Simulation summary

crystal  symmetry  case  method  free-carrier plasma energy [eV]
AsPdS  P2₁3  wavelength: 633, thickness: 10  PBEsol, from the optical spectrum  3.14